compound  symmetry  functional  result
HfCrCuSe₄  Imma, No. 74  r2SCAN  formation energy -1.0 eV/atom
LiCaSnN  I4mm  r2SCAN  states at Fermi level with spin-orbit coupling 0.22 per eV per atom
NbCu₃Te₂S₂  Cmm2, No. 35  r2SCAN shifted to the HSE06 gap  refractive index at 589 nm (along a) 3.54; refractive index at 589 nm (along b) 3.15; refractive index at 589 nm (along c) 3.20
FeCaTlCl₅  C2/c, No. 15  r2SCAN+U+rVV10  mean Bader basin volume (Tl) 32.4 Å³; mean Bader basin volume (Ca) 13.1 Å³; mean Bader basin volume (Fe) 13.8 Å³; mean Bader basin volume (Cl) 33.9 Å³